- bare monoclinic ZrO2(-111), reaction WF5* → WF4* + F* (further dissociation; following WF6 → WF5* + F*; the grafted W is bonded to two O of the surface), 1.33 nm² cell: HSE06-D3(BJ)//r2SCAN+rVV10 (remark: not checked against measurements) energy barrier 0.50 eV, ΔE‡_rev 0.62 eV